Simulation summary

Q: What does HSE06 give for Be on Ga's site next to interstitial F in wurtzite GaN (P63mc) (charge -1, spin 1/2, about Cs symmetry, nucleus: Be with 1 F at 1.54 Å and 3 N at 1.80 to 1.82 Å, part of the defect, 3.12 Å from the atom with the most spin)?
A: The isotropic ⁹Be HFCC a_iso is 0.67 MHz, the dipolar hyperfine coupling constant T of ⁹Be (A∥ = a_iso + 2T) is -0.49 MHz, the ⁹Be quadrupole coupling constant is 0.82 MHz, the electric field gradient asymmetry parameter is 0.20 and the integrated spin magnetization in the atom's Voronoi volume is 0.000 electrons.

Task: estimate the LAK on r²SCAN geometries result for an In atom (bonded to 5 O and 1 H; to 5 O without the defect; 2.00 Å from the defect) at interstitial H (charge -1; as H on metal; nearest metals In at 1.8 Å, In at 2.0 Å, In at 3.1 Å, In at 3.2 Å and In at 3.2 Å) in amorphous In2O3 (remark: such values missed their lab check, which had only other elements; a learned potential made the glass; usually not the lowest form at this charge; the sign means little, as η is near 1).
Answer: ¹¹⁵In NMR quadrupolar coupling parameter C_Q -119 MHz

Task: estimate the r²SCAN+rVV10 with HSE06 band edges result for the Li_Mg defect in MgZnSe2 (P-4m2, No. 115) (alloy with ordered site occupancies) (remark: this method missed its lab check).
Answer: maximum stable charge state 1 e and lowest value of q among the stable charge states -1 e

Q: What does HSE06 on r²SCAN+rVV10 geometries give for rock salt-type AlN:Mg,V (25% Mg, 12.5% V, relative to all cations) (σ = 0, single SQS configuration, Al30Mg12V6N48) (remark: this method missed its lab check)?
A: The calculated band-gap energy (counting any defect levels) is 1.6 eV.

Q: What does LDA give for Eu-doped m-ZrO2 (P21/c), 12.5 cat% Eu, with 3.12% compensating O vacancies (σ = 0, single SQS configuration, Zr28Eu4O62) (remark: not checked against measurements; 4f levels left out)?
A: The calculated band-gap energy (counting any defect levels) is 3.5 eV.

Task: estimate the HISS result for Sn_Ga defect near the interface between amorphous HfO2 and the amorphous InGa3Zn2O8 beneath it (4-coordinated site (all O) in amorphous InGa3Zn2O8, 0.4 Å away from interface 2) (remark: one site in one model; not converged with the cell's size; the same calculation in HSE06 missed its lab check).
Answer: Hubbard U of the defect level, U_eff, with q = 0 as the middle charge state -0.57 eV

Q: What does r²SCAN molecular dynamics give for the recoil ejection of C from the surface of 4H-SiC(0001), with one H on each top Si atom (kick along the outward normal to the C atom, which has 4 C-Si bonds to the surface and lies 2.10 Å below the highest atom, 0.98 nm² cell at 0 K) (remark: not checked against measurements; from the kinematics of one elastic head-on hit from behind, so not a sputtering threshold)?
A: The binary-collision lower limit on the He ion energy needed for the threshold recoil is 25.7 eV, the binary-collision lower limit on the Ne ion energy needed for the threshold recoil is 20.6 eV, the binary-collision lower limit on the Ar ion energy needed for the threshold recoil is 27.1 eV, the binary-collision lower limit on the Kr ion energy needed for the threshold recoil is 43.9 eV, the binary-collision lower limit on the Xe ion energy needed for the threshold recoil is 62.7 eV and the threshold electron energy for knock-on ejection is 96.4 keV.

Task: estimate the GGA-PBEsol result for the band of the Hf-O stretch of O bonded to Hf and Mo (mixed with the antisymmetric Hf-O stretch of O bonded to three Hf and Mo; the higher in wavenumber of 2 such; 2 modes per cell) at the reacting site after the step O-H* + O-MoO2Cl* → (O)2MoO2* + HCl (earlier: MoO2Cl2 binds at O-H and loses Cl as HCl) on hydroxylated monoclinic HfO2(-111) slab carrying 2.3 bridging and 2.3 terminal OH groups per square nanometer (computational cell 1.3 nm² in area) (remark: other bonds also changed, which the equation doesn't show; the product may have lower forms).
Answer: bond length averaged over the stretching bonds 2.089 Å

Task: estimate the harmonic transition-state theory on optB88-vdW//rev-vdW-DF2 result for CH3OH* → CH3O* + H* on Mo(110) already carrying 5.3 × 10¹⁴ Cl adatoms/cm² (slab area 1.12 × 10⁻¹⁴ cm² per cell) (remark: the same calculation in rev-vdW-DF2 missed its lab check on clean surfaces' barriers; the layer rearranges into a higher form than its reference, and a lower one may exist).
Answer: log10(kf/s⁻¹) at 200 °C 9.1, log10(kf/s⁻¹) at 300 °C 9.8, log10(kf/s⁻¹) at 400 °C 10.3 and log10(k_rev/s⁻¹) at 300 °C, per site at unit coverages -0.3

Task: estimate the HSE06 on r²SCAN geometries result for a Ga atom (bonded to 4 O at 1.82 to 1.87 Å) in amorphous Ga-Zn oxide (Ga:Zn = 2:1) (defect-free, quenched sample 5) (remark: such values missed their lab check; a learned potential made the glass; the sign means little, as η is near 1).
Answer: ⁷¹Ga NMR quadrupolar coupling parameter C_Q -10.8 MHz

Q: What does HSE06 give for Zn_Al–Vac_Al in 2H-AlN (charge -1, spin 3/2, about Cs symmetry, nucleus: N with 2 Al at 1.83 to 1.84 Å and 1 Zn at 1.97 Å, with the most spin)?
A: The nitrogen-14 hyperfine interaction tensor eigenvalue closest to zero is -1.03 MHz, the ¹⁴N A-tensor eigenvalue of intermediate magnitude is -1.51 MHz, the principal ¹⁴N hyperfine coupling constant of largest magnitude is 34.4 MHz and the core polarisation term of the ¹⁴N isotropic HFCC is -12.1 MHz.

Task: estimate the r²SCAN+rVV10 result for a loss peak (mostly the O-H stretch of hydrogen-bonded OH bonded to Si; the lower in wavenumber of 2 such) in the infrared difference spectrum (after less before, reacting groups only, field normal to the surface, 20 cm-1 line width) of the step Hf-O-H* + AlMe3 → Hf-O-AlMe2* + CH4 (earlier: HfCl4 binds at O-H and loses Cl as HCl, then H2O replaces the grafted group's Cl with OH, releasing HCl (three times)) on SiO2(101) (α-cristobalite, 4.9 single silanols/nm²) (computational cell 1.6 nm² in area) (remark: such values missed their lab check in r2SCAN+rVV10; the product may have lower forms).
Answer: ν̃_harm 3331 cm^-1

Task: estimate the rev-vdW-DF2 result for atomic F on the stepped (211) facet of Ir (1.4 × 10¹⁴ F atoms/cm², lowest-energy position) (remark: this method missed its lab check on pure metals).
Answer: adsorption energy of F from gaseous HF with release of ½ H2(g), negative for exothermic adsorption -0.44 eV

Q: What does r²SCAN on HSE06 geometries give for Mg_Al–Zn_Al in corundum (Al2O3) (charge 0, spin 1, about C1 symmetry, nucleus: O with 3 Al at 1.86 to 1.95 Å and 1 Zn at 2.07 Å, 2.55 Å from the atom with the most spin) (remark: the sign means little, as η is near 1)?
A: The ¹⁷O quadrupolar coupling constant CQ is -2.65 MHz.

Q: What does HISS give for C on O's site in MgO (Fm-3m) (net spin 3 μB at charge +1 and 2 μB at charge 0) (remark: such values missed their lab check)?
A: The vertical transition energy for radiative electron capture, initial charge state +1 is 3.39 eV, the Franck-Condon photoionization energy for electron release from charge 0 is 6.00 eV, the vertical emission energy for radiative hole capture at charge state 0 is 1.81 eV and the vertical excitation energy from the VBM to the defect level, initial charge state +1 is 4.42 eV.

Task: estimate the RPBE//r²SCAN+rVV10 result for the etch step *Ta + *OH + HBr(g) → *Ta-Br + H2O(g) (HBr turning OH into H2O) on a-Ta2O5 (4.7 OH/nm²) (Ta site with six starting O neighbours at 1.86, 1.90, 1.93, 1.97, 2.16, 2.17 Å, cell area 1.27 nm²) (remark: not checked against measurements; a better way to the gas may need less; one patch of a glass that a learned potential made; the surface is metastable, as it has a lower form).
Answer: energy required to desorb the volatile reaction product -0.17 eV

Task: estimate the LAK on r²SCAN geometries result for an O atom (bonded to 1 In and 2 Ga; to 1 In and 3 Ga without the defect; 2.09 Å from the defect) at an O vacancy (charge +2; the missing O was bonded to 1 In and 2 Ga; nearest metals Ga at 2.1 Å, In at 2.1 Å, Ga at 2.2 Å, Ga at 2.6 Å and Ga at 3.4 Å) in a-In-Ga-O (cation ratio In:Ga = 1:2) (remark: such values missed their lab check; a learned potential made the glass).
Answer: ¹⁷O quadrupole coupling constant (C_Q) 5.35 MHz

Q: What does optB88-vdW//rev-vdW-DF2 give for Co/Si-terminated CoSi2(110) with adsorbed CHNHC (remark: the same calculation in rev-vdW-DF2 missed its lab check)?
A: The E_f [CH4(g)/NH3(g)/H2(g) reference] is 2.99 eV.

Q: What does ωB97X-D3(BJ) give for the transition state for protolytic cleavage in the gas-phase reaction of WOF4 and CH3CH(CH3)OH to form WO(CH3CH(CH3)O)F3 plus HF (via the spin-singlet route)?
A: The distance between the H and F atoms of the bond being made is 1.17 Å and the Mayer bond order of the forming H-F bond is 0.47.

Q: What does dielectric-dependent r²SCAN hybrid on r²SCAN geometries give for perfect 60° dislocation with an interstitial Ru at its core, in Si (Fd-3m, No. 227) (Burgers vector 1/2⟨110⟩, line along ⟨110⟩, glide plane (111), core structure: glide set, with a 5/7 ring and its core atoms paired along the line, one defect per 15.4 Å of line) (remark: the same calculation in r2SCAN missed its lab check)?
A: The defect–dislocation binding energy for q = 0, positive for attraction is 0.92 eV.

Task: estimate the LAK on r²SCAN geometries result for an O atom (bonded to 2 In and 2 Ga; 2.23 Å from the defect) at an O vacancy (charge +2; the missing O was bonded to 1 In and 2 Ga; nearest metals In at 2.2 Å, Ga at 2.4 Å, Ga at 2.8 Å, In at 2.9 Å and In at 3.4 Å) in a-In-Ga-O (cation ratio In:Ga = 1:1) (remark: such values missed their lab check; a learned potential made the glass; includes a lasting rearrangement of the glass).
Answer: ¹⁷O quadrupole coupling constant (C_Q) -2.50 MHz

Task: estimate the r²SCAN+rVV10 result for bare GaAs(110) following oxygen adsorption, 2.2 × 10¹⁴ cm⁻² O added (periodic surface cell, 1.35 nm² in area) (remark: a rebuilt layer, which a real surface needn't reach; from a provisional projection).
Answer: mean O-Ga ICOHP (added O bonded to 1 As and 1 Ga, with at least one of those over 0.6 Å above it) -6.11 eV, mean O-Ga bond order ICOBI (added O bonded to 1 As and 1 Ga, with at least one of those over 0.6 Å above it) 0.65, mean O-As ICOHP (added O bonded to 1 As and 1 Ga, with at least one of those over 0.6 Å above it) -8.58 eV and mean O-As bond order ICOBI (added O bonded to 1 As and 1 Ga, with at least one of those over 0.6 Å above it) 1.04

Task: estimate the r²SCAN result for an O atom (neighbours Ga at 1.86 Å (which has 3 O), In at 2.13 Å (5 O), In at 2.21 Å (5 O); 1.88 Å from the defect) at an O vacancy with one H 3.6 Å away (charge -1; as H on metal; the missing O was bonded to 3 In and 1 Ga; the metals nearest to the vacant site are Ga at 1.3 Å, In at 1.7 Å, In at 2.6 Å, In at 2.6 Å and In at 3.7 Å) in a-In-Ga-O (cation ratio In:Ga = 3:1) (remark: such values missed their lab check; a learned potential made the glass; metals trap two of the electrons, and in HSE06 such forms are almost never as stable as charge +1; the sign means little, as η is near 1).
Answer: ¹⁷O quadrupole coupling constant (C_Q) 4.01 MHz and quadrupolar asymmetry parameter ηQ 0.94

Task: estimate the LAK on r²SCAN geometries result for 4H-SiC (P63mc) with Tl on 1.56% of the Si sites (7.6×10²⁰ cm⁻³) (periodic array of neutral dopants, site beside 4 C (hexagonal), at the undoped r2SCAN lattice, site symmetry 3m, no spin-orbit coupling) (remark: not checked against measurements; another form is close in energy, and other methods may prefer it; the valence band edge is ill-defined).
Answer: energy shift on doping of the lowest component of the split valence band maximum in the majority-spin channel -0.201 eV, share of the majority-spin VBM spectral weight carried by the lowest split level 42 %, shift of the second-lowest majority-spin VBM-derived level upon doping 0.154 eV and 2nd-lowest Ev sublevel spectral weight (majority spin) 55 %